DFT results

Q: What does r²SCAN+rVV10 give for an Al2BiSe4(110) slab (P4/nnc, No. 126)?
A: The surface energy σ is 0.41 J/m2.

Q: What does r²SCAN+rVV10 give for an alpha-ZnCl2(111) slab?
A: The surface energy σ is 0.38 J/m2.

Q: What does r²SCAN+rVV10 give for a SnZnCu2Te2Se2(010) slab (P1, No. 1)?
A: The surface energy σ is 0.52 J/m2.

Q: What does r²SCAN give for a Cu2BaSiS4(011) slab (I222, No. 23) (remark: perhaps lowered by a distortion)?
A: The surface energy σ is 0.41 J/m2.

Task: estimate the r²SCAN result for an AlCoFe4(103) slab (P4/mmm, No. 123).
Answer: surface energy σ 2.31 J/m2

Task: estimate the r²SCAN result for an Y3Ge6N11(111) slab (P4bm, No. 100) (remark: may be polar).
Answer: surface energy σ 1.57 J/m2

Task: estimate the r²SCAN result for a RuNi2Ca4C5(001) slab (C2, No. 5) (no spin).
Answer: surface energy σ 0.79 J/m2

Q: What does r²SCAN+rVV10 give for an AlMg2CuSe4(102) slab (I-42m, No. 121)?
A: The surface energy σ is 0.65 J/m2.